Relaxed structures from a DFT study of a neutral N atom on Sb's site in clean AlSb(110)

They can include metastable forms and reference structures, such as a clean host or a free molecule. Learned potentials proposed many of the starting structures, and made any amorphous part.

A slab (Al54H12NSb53), relaxed in r2SCAN+rVV10 with the first 24 atoms held:
120
Lattice="13.0637 0 0 0 12.3166 0 0 0 32.5" pbc="T T F"
H 2.177 3.626 6
H 6.532 3.626 6
H 10.886 3.626 6
H 2.177 9.784 6
H 6.532 9.784 6
H 10.886 9.784 6
H 0 0.912 6.114
H 4.355 0.912 6.114
H 8.709 0.912 6.114
H 0 7.071 6.114
H 4.355 7.071 6.114
H 8.709 7.071 6.114
Al 0 0 7.404
Al 4.355 0 7.404
Al 8.709 0 7.404
Sb 2.177 4.619 7.404
Sb 6.532 4.619 7.404
Sb 10.886 4.619 7.404
Al 0 6.158 7.404
Al 4.355 6.158 7.404
Al 8.709 6.158 7.404
Sb 2.177 10.777 7.404
Sb 6.532 10.777 7.404
Sb 10.886 10.777 7.404
Al 2.177 2.991 9.532
Al 6.533 2.993 9.536
Al 10.886 2.993 9.536
Al 2.177 9.153 9.536
Al 6.533 9.153 9.538
Al 10.886 9.153 9.538
Sb -0.001 1.456 9.615
Sb 4.355 1.456 9.615
Sb 8.709 1.455 9.616
Sb -0.001 7.617 9.614
Sb 4.355 7.617 9.614
Sb 8.709 7.615 9.616
Sb 2.177 4.531 11.719
Sb 6.533 4.529 11.729
Sb 10.886 4.53 11.729
Sb 2.177 10.689 11.729
Sb 6.533 10.687 11.735
Sb 10.886 10.687 11.734
Al -0.001 6.068 11.769
Al 4.356 6.068 11.769
Al 8.709 6.068 11.774
Al 4.356 12.227 11.774
Al 8.709 12.227 11.777
Al 13.062 12.227 11.774
Sb 4.358 1.457 13.939
Sb 8.709 1.455 13.943
Sb 13.061 1.457 13.939
Al 2.177 2.992 13.901
Al 6.535 2.998 13.918
Al 10.884 2.998 13.918
Sb 4.356 7.61 13.936
Sb 8.709 7.611 13.942
Sb 13.062 7.61 13.936
Al 2.177 9.148 13.913
Al 6.533 9.15 13.922
Al 10.885 9.15 13.922
Sb 2.177 4.532 16.078
Sb 6.541 4.53 16.108
Sb 10.877 4.53 16.108
Al 4.36 6.066 16.105
Al 8.709 6.086 16.125
Al 13.059 6.066 16.105
Sb 2.177 10.692 16.091
Sb 6.536 10.685 16.11
Sb 10.883 10.685 16.11
Al 4.361 12.222 16.103
Al 8.709 12.228 16.113
Al 13.058 12.222 16.103
Al 2.177 2.97 18.236
Sb 8.709 1.427 18.303
Sb 4.368 1.452 18.269
Sb 13.051 1.452 18.269
Al 6.543 2.993 18.294
Al 10.875 2.993 18.294
Sb 4.359 7.627 18.264
Sb 8.709 7.635 18.3
Sb 13.06 7.627 18.263
Al 2.177 9.16 18.275
Al 6.526 9.176 18.318
Al 10.892 9.176 18.318
Sb 2.177 4.509 20.392
Al 0.014 6.079 20.421
Al 4.341 6.08 20.421
Sb 6.525 4.522 20.478
Sb 10.893 4.522 20.478
Al 8.709 6.066 20.453
Sb 2.177 10.704 20.452
Al 8.709 12.192 20.482
Al 0.019 12.264 20.463
Al 4.336 12.264 20.463
Sb 6.499 10.661 20.551
Sb 10.919 10.661 20.551
Sb 0.062 1.538 22.649
Sb 4.291 1.537 22.649
Sb 8.709 1.49 22.629
Sb 0.072 7.593 22.643
Sb 4.284 7.593 22.643
Al 6.509 3.013 22.707
Al 10.908 3.013 22.707
Sb 8.71 7.595 22.662
Al 2.178 9.223 22.678
Al 2.177 3.222 22.752
Al 6.503 9.118 22.789
Al 10.916 9.118 22.789
N 2.178 4.65 23.957
Al 0.485 5.378 24.058
Al 3.871 5.378 24.057
Al 8.709 5.54 24.341
Al 0.009 11.779 24.282
Al 4.346 11.779 24.283
Al 8.71 11.756 24.285
Sb 6.297 4.329 25.004
Sb 11.12 4.331 25.004
Sb 2.178 10.487 25.053
Sb 6.519 10.507 25.085
Sb 10.9 10.507 25.086

A slab (Al54H12NSb53), relaxed in r2SCAN+rVV10 with the first 24 atoms held:
120
Lattice="13.0637 0 0 0 12.3166 0 0 0 32.5" pbc="T T F"
H 2.177 3.626 6
H 6.532 3.626 6
H 10.886 3.626 6
H 2.177 9.784 6
H 6.532 9.784 6
H 10.886 9.784 6
H 0 0.912 6.114
H 4.355 0.912 6.114
H 8.709 0.912 6.114
H 0 7.071 6.114
H 4.355 7.071 6.114
H 8.709 7.071 6.114
Al 0 0 7.404
Al 4.355 0 7.404
Al 8.709 0 7.404
Sb 2.177 4.619 7.404
Sb 6.532 4.619 7.404
Sb 10.886 4.619 7.404
Al 0 6.158 7.404
Al 4.355 6.158 7.404
Al 8.709 6.158 7.404
Sb 2.177 10.777 7.404
Sb 6.532 10.777 7.404
Sb 10.886 10.777 7.404
Al 2.178 2.995 9.537
Al 6.532 2.995 9.537
Al 10.886 2.991 9.537
Al 2.178 9.148 9.531
Al 6.531 9.148 9.531
Al 10.886 9.153 9.536
Sb 0.002 1.456 9.619
Sb 4.355 1.457 9.614
Sb 8.708 1.456 9.619
Sb -0.001 7.616 9.612
Sb 4.355 7.61 9.623
Sb 8.71 7.616 9.612
Sb 2.175 4.534 11.729
Sb 6.534 4.534 11.729
Sb 10.886 4.525 11.73
Sb 2.177 10.682 11.721
Sb 6.532 10.682 11.721
Sb 10.886 10.692 11.727
Al 4.355 6.069 11.792
Al 8.715 6.069 11.767
Al 13.058 6.069 11.767
Al 0.003 12.226 11.78
Al 4.355 12.221 11.767
Al 8.706 12.226 11.78
Sb 0.002 1.455 13.948
Sb 4.355 1.456 13.927
Sb 8.708 1.455 13.948
Al 2.178 2.993 13.911
Al 6.532 2.993 13.911
Al 10.887 2.99 13.919
Sb 8.723 7.61 13.934
Sb 13.05 7.61 13.934
Al 2.173 9.139 13.9
Al 6.536 9.139 13.901
Al 10.886 9.172 13.922
Sb 4.355 7.606 13.973
Sb 2.17 4.531 16.093
Sb 6.539 4.532 16.093
Sb 10.887 4.478 16.133
Al 4.355 6.05 16.15
Al 8.729 6.055 16.095
Al 13.044 6.055 16.096
Sb 2.175 10.695 16.062
Sb 6.535 10.695 16.062
Sb 10.887 10.719 16.109
Al 0.016 12.249 16.136
Al 4.355 12.23 16.094
Al 8.694 12.249 16.136
Al 2.171 9.158 18.229
Al 6.538 9.158 18.229
Sb 0.071 1.445 18.346
Sb 8.638 1.445 18.346
Sb 4.355 1.469 18.257
Al 10.887 2.911 18.324
Al 2.223 3.06 18.315
Al 6.487 3.06 18.314
Sb 4.355 7.635 18.312
Sb 8.716 7.601 18.253
Sb 13.057 7.602 18.253
Al 10.886 9.158 18.274
Al 8.724 6.01 20.396
Al 13.049 6.011 20.397
Sb 10.886 10.728 20.442
Al 4.355 12.236 20.413
Sb 10.887 4.433 20.497
Sb 2.271 4.625 20.504
Sb 6.438 4.624 20.504
Sb 2.264 10.571 20.473
Sb 6.445 10.571 20.473
Al 0.076 12.186 20.519
Al 8.633 12.186 20.519
Al 4.355 6.427 20.693
N 4.355 7.61 22.314
Sb 0.116 7.678 22.462
Sb 8.593 7.678 22.462
Al 2.695 8.764 22.481
Al 6.014 8.764 22.48
Sb 4.355 1.476 22.626
Al 10.886 9.162 22.598
Sb 0.071 1.456 22.711
Sb 8.639 1.456 22.711
Al 2.222 3.108 22.727
Al 6.487 3.108 22.727
Al 10.887 2.946 22.766
Al 4.354 6.216 23.653
Al 8.733 5.676 24.131
Al 13.04 5.676 24.131
Al 0.064 11.514 24.117
Al 8.645 11.515 24.117
Al 4.355 11.622 24.14
Sb 2.373 4.806 24.813
Sb 6.335 4.806 24.813
Sb 2.289 10.152 24.785
Sb 6.421 10.152 24.785
Sb 10.886 4.406 25.019
Sb 10.886 10.381 24.971

A slab (Al54H12NSb53), relaxed in r2SCAN+rVV10 with the first 24 atoms held:
120
Lattice="13.0637 0 0 0 12.3166 0 0 0 32.5" pbc="T T F"
H 2.177 3.626 6
H 6.532 3.626 6
H 10.886 3.626 6
H 2.177 9.784 6
H 6.532 9.784 6
H 10.886 9.784 6
H 0 0.912 6.114
H 4.355 0.912 6.114
H 8.709 0.912 6.114
H 0 7.071 6.114
H 4.355 7.071 6.114
H 8.709 7.071 6.114
Al 0 0 7.404
Al 4.355 0 7.404
Al 8.709 0 7.404
Sb 2.177 4.619 7.404
Sb 6.532 4.619 7.404
Sb 10.886 4.619 7.404
Al 0 6.158 7.404
Al 4.355 6.158 7.404
Al 8.709 6.158 7.404
Sb 2.177 10.777 7.404
Sb 6.532 10.777 7.404
Sb 10.886 10.777 7.404
Al 6.535 2.998 9.537
Al 10.883 2.998 9.537
Al 2.177 9.145 9.53
Al 6.528 9.148 9.535
Al 10.89 9.148 9.535
Sb 0.001 1.466 9.612
Sb 4.354 1.465 9.612
Sb 8.709 1.458 9.613
Al 2.177 3.005 9.56
Sb 0.001 7.607 9.616
Sb 4.353 7.607 9.616
Sb 8.709 7.618 9.611
Sb 6.542 4.528 11.733
Sb 10.876 4.528 11.734
Sb 2.177 10.69 11.712
Sb 6.527 10.691 11.722
Sb 10.891 10.691 11.722
Sb 2.177 4.519 11.788
Al -0.001 6.058 11.773
Al 4.355 6.058 11.773
Al 8.709 6.087 11.778
Al 0.004 12.228 11.761
Al 4.351 12.228 11.761
Al 8.709 12.22 11.763
Sb -0.001 1.452 13.928
Sb 4.356 1.452 13.928
Al 6.544 2.973 13.91
Al 10.874 2.973 13.91
Sb 0.003 7.622 13.92
Sb 4.352 7.622 13.92
Sb 8.709 7.651 13.938
Al 2.177 9.163 13.898
Al 6.513 9.179 13.923
Al 10.905 9.179 13.923
Sb 8.709 1.406 13.952
Al 2.177 2.98 14
Sb 6.525 4.521 16.075
Sb 10.893 4.52 16.075
Al 8.709 6.044 16.059
Al 0.014 6.058 16.064
Al 4.34 6.058 16.064
Sb 2.177 10.695 16.088
Sb 6.466 10.681 16.141
Sb 10.953 10.681 16.141
Al 8.709 12.158 16.125
Al 0.05 12.295 16.135
Al 4.305 12.295 16.135
Sb 2.177 4.519 16.22
Sb 8.709 1.458 18.233
Sb 8.709 7.586 18.219
Al 2.177 9.118 18.239
Sb 0.103 1.595 18.293
Sb 4.252 1.595 18.293
Al 6.522 2.987 18.267
Al 10.896 2.987 18.267
Sb 0.083 7.473 18.302
Sb 4.271 7.473 18.302
Al 6.478 9.047 18.276
Al 10.941 9.047 18.276
Al 2.177 3.358 18.695
N 2.177 4.55 20.318
Al 0.501 5.714 20.341
Al 3.853 5.714 20.341
Al 4.364 12.22 20.334
Al 13.055 12.221 20.334
Sb 6.399 4.547 20.417
Sb 11.02 4.547 20.417
Al 8.709 6.055 20.38
Sb 2.177 10.669 20.409
Sb 6.527 10.657 20.378
Sb 10.891 10.657 20.378
Al 8.709 12.206 20.369
Al 2.177 3.392 21.967
Sb 0.095 1.625 22.369
Sb 4.26 1.625 22.369
Sb 0.092 7.527 22.39
Sb 4.262 7.527 22.39
Sb 8.709 1.49 22.526
Sb 8.709 7.624 22.546
Al 6.465 9.104 22.548
Al 10.953 9.104 22.548
Al 6.517 3.029 22.62
Al 10.902 3.029 22.62
Al 2.177 9.181 22.656
Al 0.091 11.893 24.046
Al 4.262 11.893 24.046
Al 4.376 5.589 24.138
Al 13.042 5.589 24.138
Al 8.709 11.688 24.081
Al 8.709 5.576 24.206
Sb 2.177 4.203 24.544
Sb 6.426 10.544 24.817
Sb 10.992 10.543 24.818
Sb 6.523 4.313 24.989
Sb 10.895 4.313 24.989
Sb 2.177 10.565 24.95

A slab (Al54H12NSb53), relaxed in r2SCAN+rVV10 with the first 24 atoms held:
120
Lattice="13.0637 0 0 0 12.3166 0 0 0 32.5" pbc="T T F"
H 2.177 3.626 6
H 6.532 3.626 6
H 10.886 3.626 6
H 2.177 9.784 6
H 6.532 9.784 6
H 10.886 9.784 6
H 0 0.912 6.114
H 4.355 0.912 6.114
H 8.709 0.912 6.114
H 0 7.071 6.114
H 4.355 7.071 6.114
H 8.709 7.071 6.114
Al 0 0 7.404
Al 4.355 0 7.404
Al 8.709 0 7.404
Sb 2.177 4.619 7.404
Sb 6.532 4.619 7.404
Sb 10.886 4.619 7.404
Al 0 6.158 7.404
Al 4.355 6.158 7.404
Al 8.709 6.158 7.404
Sb 2.177 10.777 7.404
Sb 6.532 10.777 7.404
Sb 10.886 10.777 7.404
Al 2.181 2.996 9.534
Al 6.528 2.995 9.533
Al 10.886 2.989 9.529
Al 2.181 9.141 9.531
Al 6.528 9.141 9.531
Al 10.886 9.165 9.542
Sb 0.004 1.462 9.609
Sb 4.355 1.462 9.603
Sb 8.705 1.462 9.609
Sb 8.717 7.614 9.615
Sb 13.056 7.614 9.615
Sb 4.355 7.597 9.655
Sb 2.177 4.531 11.726
Sb 6.532 4.531 11.725
Sb 10.886 4.484 11.741
Sb 2.182 10.691 11.71
Sb 6.528 10.691 11.709
Sb 10.886 10.726 11.726
Al 8.721 6.05 11.762
Al 13.052 6.049 11.761
Al 0.022 12.249 11.776
Al 4.355 12.233 11.752
Al 8.688 12.249 11.776
Al 4.355 6.059 11.852
Sb 4.355 1.461 13.915
Al 10.887 2.916 13.924
Al 2.228 3.062 13.948
Al 6.481 3.062 13.948
Sb 0.005 7.606 13.906
Sb 8.705 7.606 13.906
Al 2.192 9.14 13.877
Al 6.517 9.14 13.877
Al 10.887 9.134 13.867
Sb 0.07 1.443 13.974
Sb 8.639 1.444 13.975
Sb 4.355 7.603 14.06
Sb 10.887 4.515 16.05
Sb 10.887 10.668 16.043
Al 4.355 12.191 16.044
Sb 2.279 4.67 16.126
Sb 6.43 4.67 16.126
Al 0.004 6.051 16.069
Al 8.706 6.051 16.069
Sb 2.267 10.542 16.133
Sb 6.442 10.541 16.133
Al 0.063 12.121 16.097
Al 8.646 12.121 16.097
Al 4.355 6.434 16.523
Sb 0.024 1.439 18.177
Sb 4.355 1.449 18.183
Sb 8.685 1.439 18.177
Al 10.886 2.948 18.2
Al 2.185 3.003 18.195
Al 6.525 3.003 18.195
Sb 0.132 7.635 18.187
N 4.355 7.609 18.159
Sb 8.578 7.635 18.187
Al 2.677 8.779 18.19
Al 6.032 8.779 18.19
Al 10.886 9.127 18.207
Al 4.355 6.432 19.781
Sb 2.284 4.67 20.26
Sb 6.426 4.671 20.26
Al 0.003 6.062 20.312
Al 8.707 6.062 20.312
Sb 2.267 10.521 20.272
Sb 6.442 10.521 20.272
Al 0.067 12.12 20.257
Al 8.643 12.12 20.257
Al 4.355 12.186 20.318
Sb 10.887 4.508 20.355
Sb 10.887 10.657 20.379
Sb 4.355 7.624 22.22
Sb 0.082 1.488 22.374
Sb 8.627 1.489 22.374
Sb 4.355 1.483 22.451
Al 10.886 2.951 22.532
Al 2.24 3.117 22.508
Al 6.469 3.118 22.508
Sb 8.712 7.631 22.496
Sb 13.06 7.631 22.497
Al 2.199 9.165 22.585
Al 6.51 9.166 22.586
Al 10.886 9.185 22.627
Al 4.352 5.593 23.946
Al 8.723 5.558 24.114
Al 13.053 5.557 24.114
Al 0.04 11.803 24.094
Al 4.354 11.768 24.127
Al 8.67 11.803 24.093
Sb 10.887 4.243 24.89
Sb 2.212 4.352 24.886
Sb 6.497 4.359 24.881
Sb 2.183 10.491 24.915
Sb 6.526 10.494 24.914
Sb 10.887 10.599 24.906

A slab (Al54H12NSb53), relaxed in r2SCAN+rVV10 with the first 24 atoms held:
120
Lattice="13.0637 0 0 0 12.3166 0 0 0 32.5" pbc="T T F"
H 2.177 3.626 6
H 6.532 3.626 6
H 10.886 3.626 6
H 2.177 9.784 6
H 6.532 9.784 6
H 10.886 9.784 6
H 0 0.912 6.114
H 4.355 0.912 6.114
H 8.709 0.912 6.114
H 0 7.071 6.114
H 4.355 7.071 6.114
H 8.709 7.071 6.114
Al 0 0 7.404
Al 4.355 0 7.404
Al 8.709 0 7.404
Sb 2.177 4.619 7.404
Sb 6.532 4.619 7.404
Sb 10.886 4.619 7.404
Al 0 6.158 7.404
Al 4.355 6.158 7.404
Al 8.709 6.158 7.404
Sb 2.177 10.777 7.404
Sb 6.532 10.777 7.404
Sb 10.886 10.777 7.404
Al 10.886 2.94 9.523
Al 2.201 9.134 9.508
Al 6.508 9.134 9.508
Al 10.886 9.125 9.504
Sb 0.059 1.445 9.637
Sb 8.65 1.445 9.637
Sb 4.355 1.459 9.606
Al 2.225 3.05 9.569
Al 6.484 3.05 9.569
Sb 0.009 7.612 9.599
Sb 8.7 7.612 9.599
Sb 4.355 7.586 9.696
Sb 10.886 4.512 11.677
Al 0.004 6.043 11.738
Al 8.705 6.043 11.738
Sb 10.886 10.677 11.671
Al 4.355 12.188 11.723
Sb 2.276 4.66 11.751
Sb 6.433 4.66 11.751
Sb 2.266 10.542 11.766
Sb 6.443 10.542 11.766
Al 0.063 12.127 11.757
Al 8.646 12.127 11.757
Al 4.354 6.418 12.165
Sb 0.026 1.437 13.843
Sb 8.683 1.437 13.843
Al 10.886 2.942 13.826
Al 2.186 3.001 13.828
Al 6.523 3.001 13.828
Sb 0.132 7.632 13.846
N 4.354 7.597 13.81
Sb 8.577 7.632 13.846
Al 2.677 8.769 13.818
Al 6.032 8.77 13.818
Al 10.886 9.12 13.824
Sb 4.355 1.448 13.856
Al 4.354 6.427 15.457
Sb 2.28 4.672 15.891
Sb 6.429 4.672 15.891
Sb 2.267 10.534 15.88
Sb 6.442 10.534 15.88
Al 0.065 12.116 15.921
Al 8.645 12.116 15.921
Sb 10.886 4.518 15.972
Al 0.005 6.052 15.963
Al 8.704 6.052 15.963
Sb 10.886 10.665 15.983
Al 4.355 12.182 15.988
Sb 4.355 7.601 17.922
Sb 0.069 1.445 18.039
Sb 8.64 1.446 18.039
Sb 4.355 1.46 18.112
Al 10.887 2.919 18.099
Al 2.228 3.061 18.07
Al 6.481 3.061 18.069
Sb 0.004 7.606 18.127
Sb 8.705 7.606 18.126
Al 2.194 9.14 18.141
Al 6.515 9.14 18.141
Al 10.887 9.136 18.165
Al 4.355 6.046 20.116
Al 0.024 12.262 20.245
Al 8.686 12.262 20.245
Sb 2.178 4.509 20.303
Sb 6.531 4.509 20.303
Sb 10.887 4.46 20.301
Al 8.723 6.043 20.266
Al 13.05 6.043 20.266
Sb 2.18 10.687 20.312
Sb 6.529 10.687 20.312
Sb 10.887 10.727 20.307
Al 4.355 12.242 20.284
Sb 4.355 7.634 22.294
Sb 0.011 1.482 22.442
Sb 8.699 1.483 22.442
Sb 8.724 7.644 22.42
Sb 13.05 7.643 22.421
Sb 4.355 1.477 22.466
Al 2.18 9.176 22.534
Al 6.53 9.176 22.534
Al 10.887 9.219 22.546
Al 2.186 3.038 22.565
Al 6.524 3.038 22.565
Al 10.887 3.021 22.574
Al 4.354 5.631 24.024
Al 8.717 5.618 24.1
Al 13.056 5.617 24.1
Al 0.009 11.746 24.099
Al 4.354 11.734 24.11
Al 8.701 11.746 24.099
Sb 10.887 4.343 24.907
Sb 2.191 4.379 24.886
Sb 6.518 4.38 24.885
Sb 2.179 10.457 24.892
Sb 6.531 10.457 24.891
Sb 10.887 10.496 24.905
